Calculated properties

Q: What does GGA-PBEsol give for Al$_{3}$Cu$_{5}$ in #12?
A: The DOS within ~0.4 eV of E$_{F}$ is 0.294 states/eV per atom.

Q: What does WC give for Bi$_{2}$SnZn in #160?
A: The DOS within ~0.4 eV of E$_{F}$ is 0.205 states/eV per atom.

Task: estimate the r2SCAN meta-GGA result for TiZrHf$_{2}$N$_{4}$ in #65.
Answer: DOS within ~0.4 eV of E$_{F}$ 0.342 states/eV per atom

Q: What does GGA-PBE give for indium on the silver site in Al$_{2}$AgNiRu in #107 (1 in 5)?
A: The DOS within ~0.4 eV of E$_{F}$ is 0.364 states/eV per atom.